Simulation summary

| formula | space group | functional | largest spin moment on one atom [μB] |
|---|---|---|---|
| half-Heusler NiTbSb | F-43m, no. 216 | PBE | 5.782 |